formula  symmetry  case  functional  result
Be2Sn2As3P  C2, monoclinic  C_As defect, Wyckoff 4c, x = 0.25, y = 0.74, z = 0.7  r²SCAN with HSE06 band edges  transition level above valence band (0/-1) 0.03 eV; transition level below conduction band (0/-1) 1.33 eV
beta-Ca2SiO4  P21/c  (10-1) surface, ending in 2 O over O  r2SCAN  empty surface states below conduction bottom 1.01 eV; tensile surface stress averaged over directions -0.2 N/m